First-principles data

isolated ZnO(0001) slab of 3 cation planes built from the P6_3mc wurtzite phase, 2×2 cell, with 1 × (O²⁻ added on the positive face and O²⁻ taken off on the negative face) per 36 Å² cell; PBEsol on r2SCAN+rVV10 geometries (remark: not checked against measurements); γ$_{surf}$ (mean of both faces) 1.4 J/m^2; E$_{rel}$ (ref. bulk WZ, P63mc) 541.8 meV per cation; vacuum level (VL) offset of the +P face with respect to the −P face -0.20 eV
pristine α-Al$_2$O$_3$(0001), surface Al atom (bonded to 3 O, and to N of the adsorbate; 0.3 Å above the adsorbate-free surface's top heavy atom) beside intact adsorbed aniline, coverage = 0.73/nm2; r2SCAN ΔSCF on r2SCAN+rVV10 geometries (remark: its calibration, in a metal, may not carry over); Al 2p3/2 XPS binding energy referred to the vacuum level of the surface before adsorption and calibrated to a single measured peak 78.43 eV
(001)-(2×1) surface of Si, clean away from the reaction site, reaction Cl* + H* → HCl(g) (recombinative desorption) at facing atoms of two dimer rows (Si-Cl and Si-H), slab model with a 2.36 nm² lateral cell; r2SCAN+rVV10 (remark: a state with two lone dangling bonds may have a lower, spin-polarized form); difference in zero-point energy between the separated products and the reactant state (products minus reactant) -0.08 eV
second transition state in the aqueous cleavage of the Si-O bond of SiF-O at a corner of the cage Si4O6, whose other corners bear H (a cluster model of SiO2) by HF2⁻, 3 further explicit waters, etchant at 1 mol/L, associative path; at this point: Si-F forms and H transfer; ωB97M-V/SMD//B3LYP-D4; Si–O(leaving group) Wiberg bond index 0.54; IAO atomic charge at the Si centre 1.94 e; IAO partial charge of the leaving oxygen atom -1.01 e; Wiberg bond index of the forming Si–F bond 0.06
an O vacancy near the interface of amorphous Al2O3 on amorphous InGa3Zn2O8, 1.1 Å into the amorphous InGa3Zn2O8 from interface 1, total charge +2, reaction: H in the O vacancy + H on a nearby anion → the vacancy + H2; r2SCAN + transition-state theory with a kT/h prefactor (remark: one path at one site in one model; the reactants have a lower arrangement; not checked against measurements); log10 of the ZPE-corrected forward rate constant in s⁻¹ at 125 °C 0.0; log10 of the ZPE-corrected forward rate constant in s⁻¹ at 400 °C 5.5
β-Si3N4 (space group P63/m), Li on Si's site, in the growth that favours it most, with chemical potentials relative to the elements of -1.6 eV for Li and -1.6 eV for Si; r2SCAN with HSE06 band edges (remark: not checked against measurements); E$_f$(q = +3, E$_F$ = E$_{VBM}$) 6.67 eV; E$_f$(q = +2, E$_F$ = E$_{VBM}$) 7.78 eV; E$_f$(q = +1, E$_F$ = E$_{VBM}$) 8.12 eV; E$_f$(q = 0, E$_F$ = E$_{VBM}$) 7.38 eV; E$_f$(q = -1, E$_F$ = E$_{VBM}$) 8.38 eV; E$_f$(q = -2, E$_F$ = E$_{VBM}$) 10.09 eV
amorphous InGaZnO4 of low density (5.53 g/cm³), O atom (bonded to 1 In and 2 Zn; 3.51 Å from the defect) at interstitial H (charge -1; as a hydroxyl; nearest metals Zn at 2.5 Å, Zn at 2.5 Å, Zn at 2.7 Å, Zn at 3.2 Å and Zn at 3.6 Å); r²SCAN (remark: not checked against measurements; a learned potential made the glass; it may ionize in a larger cell; metals trap two of the electrons, and in HSE06 such forms are almost never as stable as charge +1; includes a lasting rearrangement of the glass; without the cell's charged background, about 0.2 eV higher per unit of positive charge; with the core hole its sign may differ); initial-state ΔBE(O 1s) vs. the O mean in the defect-free film -0.43 eV; defect-induced initial-state shift in the O 1s binding energy of the same atom -0.12 eV
hexagonal ruthenium (Ru) (space group P6$_3$/mmc), uniaxial deformation normal to the (10-10) planes, Poisson effect suppressed; r²SCAN; volumetric strain at a tensile strain of 1.2% 1.2 %; volumetric strain at a tensile strain of 3% 3.0 %; volumetric strain at a tensile strain of 6% 6.0 %; volumetric strain at a tensile strain of 9% 9.0 %; volumetric strain at a tensile strain of 12% 12.0 %